We ran PBEsol on BaYAs (I4/mmm) and found that its formation enthalpy is -0.94 eV/atom. We ran mTASK on K4BeAsP (R3m) and found that its m_e* is 1.14 m_0. We ran r2SCAN on Ca₃Sc₃Ge₂TaO₁₄ (P321) and found that its cell volume per atom is 13.5 Å³ per atom. We ran rSCAN on RuRh₃Co₂ (P3m1) and found that its electronic density of states near the Fermi level (within about 0.2 eV) is 1.071 states/eV per atom, its spin polarization ratio near the Fermi energy is -17.27 % and its highest spin magnetic moment among all atomic sites is 2.162 Bohr magnetons. We ran r2SCAN on BaCa₂NP (P4/mmm) (at 6 GPa) (remark: doubtful) and found that its lattice constant c is 5.156 Å. We ran PBEsol+D3 on RbLiGeF₆ (P312) (+2% biaxial strain in the (11-20) plane) and found that its cell volume per atom is 15.3 Å³ per atom. We ran BLYP on Si₃As₄ (P-43m) and found that its theoretical smallest valence-to-conduction band gap at the same k-point is 0.860 eV. We ran PBEsol on layered perovskite strontium pyroniobate (Cmc2₁) (-3% uniaxial strain along [100]) and found that its m_e* is 1.17 m_0. We ran PBEsol on B1 cadmium monoxide (-1% biaxial strain in the (110) plane) and found that its electronic density of states near the Fermi level (within about 0.2 eV) is 0.227 states/eV per atom, its Fermi velocity averaged over the Fermi surface is 2.265 10⁵ m/s, its strain energy is 1.543 meV atom⁻¹ and its average in-plane stress (tensile positive) is -2.034 GPa. When tungsten(IV) selenide (R-3m) is calculated with rev-vdW-DF2, the electronic density of states near the Fermi level (within about 0.2 eV) is 0.337 states/eV per atom. We ran MACE-MPA-0 (machine-learned potential) on ScGaO₃ (R-3) (on the lattice of ScAlO3) (remark: without LO-TO splitting) and found that its highest Γ-point phonon frequency is 760 cm^-1. When Pt₅Ge (C2/m) is calculated with PBEsol, the formation enthalpy is -0.20 eV/atom. When BaScAgSe3 (P21/m) (+0.8% biaxial strain in the (001) plane) is calculated with r2SCAN, the m_e* is 0.56 m_0. When HfSnS2Se2 (P-3m1) is calculated with rev-vdW-DF2, the cell volume per atom is 24.1 Å³ per atom. When Mn2CrSi (I4/mmm) is calculated with LDA (remark: doubtful), the bulk modulus B is 255 GPa. When MnAu₈Cu₂ (C2/m) (-0.75% biaxial strain in the (100) plane) is calculated with PET-OMat-S (machine-learned potential), the strain energy is 0.556 meV atom⁻¹ and the average in-plane stress (tensile positive) is -0.686 GPa.